Simulation summary

Formula, Case, Functional, Remark, Result
O vacancy decorated with 2 H atoms in the interfacial region of Al2O3 on In0.5Ga0.5As(110), "0.3 Å inside the amorphous Al2O3 layer, measured from interface 1 with the upper (110) face of In0.5Ga0.5As", TASK, one site in one model; one charge is only metastable; the same calculation in HSE06 missed its lab check, "ε(+1/0) − E_VBM, In0.5Ga0.5As -0.18 eV"
near-interface V_As in a pseudomorphic In0.5Ga0.5As/InP(001) heterostructure, "in the In0.5Ga0.5As, 9.6 Å away from interface 2, site bonded to 2 gallium and 2 indium atoms", TASK, one site in one model; one charge is only metastable; the defect moves or rebonds away from this site; not converged with the cell's size; the same calculation in HSE06 missed its lab check, "ε(-1/-3) − E_VBM, In0.5Ga0.5As 1.02 eV; ε(-2/-3) − E_VBM, In0.5Ga0.5As 0.94 eV"